formula  space group  case  functional  remark  result
PtAl  P-6m2, No. 187  -  LDA  -  N(E) within ~0.2 eV of E_F 0.257 states/eV per atom; mean Fermi velocity ⟨v_F⟩ 9.434 10⁵ m/s
cubic SrNbO3  -  -  PBEsol  doubtful  N(E) within ~0.2 eV of E_F 0.247 states/eV per atom
Ga2NSb  P-4m2  -  PBEsol  -  N(E) within ~0.2 eV of E_F 0.443 states/eV per atom; mean Fermi velocity ⟨v_F⟩ 6.555 10⁵ m/s
BaPtBi  P-6m2, No. 187  at 2 GPa  WC  -  N(E) within ~0.2 eV of E_F 0.645 states/eV per atom; mean Fermi velocity ⟨v_F⟩ 4.228 10⁵ m/s
ordered Sn2.5Si1.5C  Cm, No. 8  -  r2SCAN  -  N(E) within ~0.2 eV of E_F 0.333 states/eV per atom
TiHfCN  P4/mmm, No. 123  -  MS2  -  N(E) within ~0.2 eV of E_F 0.267 states/eV per atom; mean Fermi velocity ⟨v_F⟩ 7.277 10⁵ m/s
Li2RhGa  F-43m, No. 216  -  LDA  -  N(E) within ~0.2 eV of E_F 0.325 states/eV per atom; mean Fermi velocity ⟨v_F⟩ 7.857 10⁵ m/s
rhombohedral Sb  R-3m, No. 166  +1.5% uniaxial strain along [0001]  PBE  doubtful: the k-mesh, or the interpolation on it, may be too coarse  N(E) within ~0.2 eV of E_F 0.071 states/eV per atom
Pd3Ni3GeSi2  P-6, No. 174  -  TPSS  -  N(E) within ~0.2 eV of E_F 0.258 states/eV per atom
WZrSSe3  P3m1, No. 156  -  LDA  doubtful  N(E) within ~0.2 eV of E_F 0.205 states/eV per atom
Na3Hg  Fm-3m, No. 225  -  SCAN  -  N(E) within ~0.2 eV of E_F 0.429 states/eV per atom; mean Fermi velocity ⟨v_F⟩ 7.842 10⁵ m/s
ordered Ge0.25Si0.75  C2, No. 5  -  SCAN  -  N(E) within ~0.2 eV of E_F 0.059 states/eV per atom
B2 CuZr  -  +1% biaxial strain in the (111) plane  LDA+SOC  doubtful: the average over energy may be far from the value at the Fermi level itself, and can even change the other way  N(E) within ~0.2 eV of E_F 1.370 states/eV per atom
Fe2CoPd  P4/mmm  on the lattice of Fe2CoNi  PBE  -  N(E) within ~0.2 eV of E_F 1.059 states/eV per atom; mean Fermi velocity ⟨v_F⟩ 2.685 10⁵ m/s; spin polarization around the Fermi energy -76.69 %; maximum spin magnetic moment on a single atom 2.743 μ_B
CeLaFe4  F-43m  -  r2SCAN+rVV10  doubtful  N(E) within ~0.2 eV of E_F 1.207 states/eV per atom; spin polarization around the Fermi energy -59.35 %; maximum spin magnetic moment on a single atom 2.322 μ_B
Ba2RuNbO6  P4/mmm, No. 123  -1.5% biaxial strain in the (110) plane  vdW-DF2  -  N(E) within ~0.2 eV of E_F 0.292 states/eV per atom; spin polarization around the Fermi energy -45.17 %; maximum spin magnetic moment on a single atom 0.805 μ_B; E_strained − E_unstrained 6.104 meV atom⁻¹; average of the two in-plane principal stresses (tension taken as positive) -4.567 GPa
KCuVN2  P-4m2  +2% uniaxial strain along [110]  PBE  -  N(E) within ~0.2 eV of E_F 0.344 states/eV per atom; spin polarization around the Fermi energy 73.04 %; maximum spin magnetic moment on a single atom 0.962 μ_B
NaCl-type InP  -  -  LDA  -  N(E) within ~0.2 eV of E_F 0.535 states/eV per atom; mean Fermi velocity ⟨v_F⟩ 7.492 10⁵ m/s
TaNbW2Mo2  Amm2  +0.8% biaxial strain in the (100) plane  PBEsol  -  N(E) within ~0.2 eV of E_F 0.486 states/eV per atom; E_strained − E_unstrained 2.940 meV atom⁻¹; average of the two in-plane principal stresses (tension taken as positive) 3.821 GPa
NiCu  I41/amd, No. 141  -  PBEsol  doubtful  N(E) within ~0.2 eV of E_F 1.168 states/eV per atom
CSi5  P3m1  -  LDA  -  N(E) within ~0.2 eV of E_F 0.113 states/eV per atom
Co3NiSi4  R3, No. 146  +1.5% biaxial strain in the (0001) plane  optB88-vdW  -  N(E) within ~0.2 eV of E_F 0.388 states/eV per atom
FeCo2Ni  P4/mmm  -1% uniaxial strain along [100]  PBE  -  N(E) within ~0.2 eV of E_F 0.917 states/eV per atom; spin polarization around the Fermi energy -47.65 %; maximum spin magnetic moment on a single atom 2.520 μ_B
L12 ScPt3  -  -  LDA  -  N(E) within ~0.2 eV of E_F 0.656 states/eV per atom; mean Fermi velocity ⟨v_F⟩ 4.057 10⁵ m/s; Hill shear modulus 116.7 GPa; modulus of elasticity (Hill average) 302.4 GPa; elastic constant C11 361.9 GPa; elastic constant C12 190.2 GPa
TiAl  P4/nmm, No. 129  -0.5% uniaxial strain along [100]  vdW-DF-cx  -  N(E) within ~0.2 eV of E_F 0.923 states/eV per atom; mean Fermi velocity ⟨v_F⟩ 2.701 10⁵ m/s; E_strained − E_unstrained 0.182 meV atom⁻¹; tension-positive uniaxial stress -0.871 GPa
BeTe  Fm-3m  -  r2SCAN  -  N(E) within ~0.2 eV of E_F 0.268 states/eV per atom; mean Fermi velocity ⟨v_F⟩ 6.725 10⁵ m/s; energy difference ΔE with respect to the wurtzite phase 584.1 meV atom⁻¹
TaNbSi2  R-3m  -  LDA  -  N(E) within ~0.2 eV of E_F 0.653 states/eV per atom; mean Fermi velocity ⟨v_F⟩ 4.904 10⁵ m/s
CoAl7  P2/m  -1.5% biaxial strain in the (001) plane  PBEsol  -  N(E) within ~0.2 eV of E_F 0.464 states/eV per atom; E_strained − E_unstrained 3.514 meV atom⁻¹; average of the two in-plane principal stresses (tension taken as positive) -2.655 GPa
WPtSi  Cmcm, No. 63  -  r2SCAN  -  N(E) within ~0.2 eV of E_F 0.606 states/eV per atom
As3Se2S  P-3m1  -  PBEsol  doubtful  N(E) within ~0.2 eV of E_F 0.567 states/eV per atom
Sc2RuBiO6  R3, No. 146  +1.5% biaxial strain in the (0001) plane  PBEsol  -  N(E) within ~0.2 eV of E_F 0.493 states/eV per atom; spin polarization around the Fermi energy -97.89 %; maximum spin magnetic moment on a single atom 0.811 μ_B
Lu2Sc2Si3  P-6m2  at 2 GPa  PW91  -  N(E) within ~0.2 eV of E_F 0.732 states/eV per atom